Computed values

PBEsol run on Cu3GeO4, (010) film, about 11 Å thick (on the ordered crystal's own axes), with Se for the outermost O finished: near-E_F spin polarization = -33.72 %, max. atomic spin moment m_s = 0.239 μ_B
r2SCAN+D3(BJ)-ATM run on ZrGeO4 (I41/a), Bi substituting for Zr, 25% Bi (remark: doubtful: the cells may be in different spin or electronic states, so their differences needn't come from the stated change) finished: total spin magnetic moment of the cell = 0.954 μ_B
TM run on (010)-oriented CdAg2SiS3Te surface (Cm, #8), 11.8 Å film finished: electron affinity χ = 4.22 eV
r2SCAN run on palladium silicide Pd2Si (P4/nmm, #129), (100) facet, 3.7 Å film finished: calculated band gap E_g = 0.00 eV; vs experiment: bulk Pd2Si (P-62m): band gap = 0 eV (a metal, no gap)
PBEsol run on Pt2Pd3Cu intermetallic (P4/mmm, #123), (110) facet, 7.8 Å film finished: electronic DOS in a window of about ±0.2 eV centered on the Fermi energy = 1.471 states/eV per atom
LDA run on nickel iodide NiI3 (R-3, #148) finished: net spin moment = 0.25 μB/atom
WC run on calcium aluminum oxide Ca3AlO (Pm-3m, #221) (remark: doubtful: it includes the strain energy of another functional's geometry) finished: formation energy from the elements = -1.33 eV/atom
PBEsol run on PuCo2 intermetallic (Fd-3m, #227), iron-on-cobalt substitution (FeCo), 1 in 16 (remark: doubtful) finished: electronic DOS in a window of about ±0.4 eV centered on the Fermi energy = 2.234 states/eV per atom, near-E_F spin polarization = 72.41 %, total spin magnetic moment of the cell = 24.87 μ_B, max. atomic spin moment m_s = 4.488 μ_B
PBEsol run on iron nickel telluride Fe2NiTe2, gallium-on-iron substitution (GaFe) in a sheet, 1 in 8 finished: substitution energy E_sub = 0.31 eV
LDA run on ZnCr4C2P (P-6m2, #187) finished: electronic DOS in a window of about ±0.2 eV centered on the Fermi energy = 0.773 states/eV per atom
r2SCAN+rVV10 run on MgScZn3 (Cmcm), (001) surface, 4.3 Å film finished: E_surf = 1.44 J/m2
PBEsol run on ordered Hf0.5Zr0.5Pt8 (C2/m, #12) finished: mass per unit volume = 20.29 g cm⁻³, nearest-neighbor distance averaged over all atoms = 2.776 Å, a-axis length = 9.258 Å, unit-cell parameter b = 8.390 Å, c lattice constant = 7.892 Å, β (conventional cell) = 115.1 deg
r2SCAN run on Ta5W (P4/mmm) finished: a-axis length = 3.268 Å, c lattice constant = 9.903 Å, mass per unit volume = 17.09 g cm⁻³, nearest-neighbor distance averaged over all atoms = 2.820 Å, minimum atomic pair distance r_min = 2.795 Å
r2SCAN+SOC run on Ir2PdGa3 intermetallic (P4/mmm, #123), (101) facet, 8.4 Å film (remark: doubtful: it includes the strain energy of another functional's geometry) finished: E_surf = 1.75 J/m2
r2SCAN run on L21 Co2MnSi, gold-on-silicon substitution (AuSi), 1 in 8 finished: electronic DOS in a window of about ±0.4 eV centered on the Fermi energy = 0.410 states/eV per atom, near-E_F spin polarization = 28.74 %, total spin magnetic moment of the cell = 42.11 μ_B, max. atomic spin moment m_s = 3.300 μ_B
PET-OMAD-S (machine-learned potential) run on Zr5AgSn3 intermetallic (P6_3/mcm, #193), cadmium-on-silver substitution (CdAg), 1 in 4 finished: substitution energy E_sub = -0.17 eV